When a (110) slab of magnesium boron nitride (Mg3BN3) in No. 123 (6.5 Å thin film) is calculated with TPSS, the ionisation energy is 3.84 eV.
We ran HSE06 on Ba2Cu2Se5Th (010) in No. 12 (4.2 Å thin film) and found that its ionisation energy is 5.14 eV.
We ran HSE06 on the (111) surface of K2VBr6 in Fm-3m (17.6 Å film) and found that its ionisation energy is 6.80 eV.
We ran r²SCAN on a 2D sheet of Ga2Mg2S2Se3 and found that its ionisation energy is 5.14 eV.
When a sheet of CoCl3 in R-3 (2 layers) is calculated with MVS, the ionisation energy is 7.27 eV.
When I3RbZn (001) in No. 12 (17.5 Å thin film) is calculated with PBEsol, the ionisation energy is 5.75 eV.
We ran r²SCAN on NbO5V (010) in No. 11 (3.7 Å thin film) and found that its ionisation energy is 7.31 eV.
We ran MS2 on Mg2Pb3S3Se2 (11-20) in No. 160 (8.1 Å thin film) (remark: doubtful: the cells may differ in a second way, such as a distortion that only some of them made, so their differences needn't come from the stated change) and found that its ionisation energy is 5.19 eV.